Compound; System; Theory; Remark; net Pt gain per ALD cycle at a substrate temperature of 200 °C [atoms/nm²]; net Si gain per ALD cycle at a substrate temperature of 200 °C [atoms/nm²]; net Pt gain per ALD cycle at a substrate temperature of 300 °C [atoms/nm²]; net Si gain per ALD cycle at a substrate temperature of 300 °C [atoms/nm²]; net Pt gain per ALD cycle at a substrate temperature of 400 °C [atoms/nm²]; net Si gain per ALD cycle at a substrate temperature of 400 °C [atoms/nm²]
thermal ALD of PtSi on Si-terminated PtSi(011) (axes b < a < c) from Pt(CH3)2(cod), then SiH2Cl2; doses: 10 Pa for 2 s then 100 Pa for 10 s, with 5 s purges, cod: 1,5-cyclooctadiene; a mean-field microkinetic model on rev-vdW-DF2 (worse than guessing on published processes); "this model missed its lab check; growth from the precursor alone may be false; the model has no sink for the precursor's carbon, so any that stays limits growth; some by-products' volatility is assumed; saturation is unsure, as dense layers rebuild the surface; no growth of PtSi, with solid C favoured; that may be false, as this functional puts deposition too far uphill"; 0.00; 0.00; 0.00; 0.00; 0.00; 0.00